At the AM05 level, AgSbS (space group #12) (at 3 GPa) shows a volume of 22 Å³ per atom.
According to MACE-MPA-0 (machine-learned potential), Cs2TlVSe4 (space group I-42m) (at 2 GPa) has a volume of 33 Å³ per atom.
According to MS2, Na2MgZnAs2 (space group P-4m2) has a theoretical smallest direct gap of 0.887 eV.
According to RPA@r²SCAN, TaWSSe<sub>3</sub> (space group #156) has an energy of formation of -0.8 eV per atom.
According to r2SCAN, Na<sub>2</sub>CdI<sub>4</sub> (space group #121) has a theoretical smallest direct gap of 3.652 eV.
According to PET-MAD-S 1.6 (machine-learned potential), SrCd2Bi2 (space group C2/m) (on the lattice of SrZn2Bi2) (remark: without LO-TO splitting) has a top optical phonon of 135 cm⁻¹.
According to PBEsol, Al<sub>3</sub>As<sub>2</sub>Sb (space group #156) has a lowest optical phonon at the zone centre (negative if imaginary) of 50.98 cm⁻¹.
At the PBEsol level, FrCs<sub>4</sub>HBr<sub>4</sub> (space group #87) (remark: doubtful) shows a hole mass (harmonic mean over directions) of 2.324 m_e.
At the optB86b-vdW level, CeFeCoP<sub>2</sub> (space group #119) shows a theoretical band gap of 0.0 eV.
At the SCAN0 level, YTlSe<sub>3</sub> (space group #160) shows a theoretical band gap of 1.7 eV.
According to optB88-vdW, ZrScV<sub>10</sub> (space group #12) has a theoretical band gap of 0.0 eV.
According to PET-OMAD-S+D3(BJ) (machine-learned potential), Al3PSb2 (space group I-4m2) (+0.5% biaxial strain in the (110) plane) has a mean lattice thermal conductivity at 300 K of 21.20 W/(m K), a lattice thermal conductivity across the c axis at 300 K of 23.69 W/(m K) and a mean lattice thermal conductivity at 300 K with a single isotope of each element of 21.45 W/(m K).